## low-cristobalite SiO2(101) (single-silanol coverage: 4.9 nm⁻²), band of the antisymmetric Hf-O stretch of O bonded to C and Hf (one mode per cell) at the reacting site after the step O-Hf(OMe)3* → O-HfH(OMe)2* + H2C=O (earlier: Hf(OMe)4 monomer binds at O-H and loses OMe as MeOH), 1.6 nm² per periodic cell
r2SCAN+rVV10 results
remark: not checked against measurements; the product may have lower forms; less sure, as it couples to atoms that were held
IR intensity per cell with the field normal to the surface: 1.0 km/mol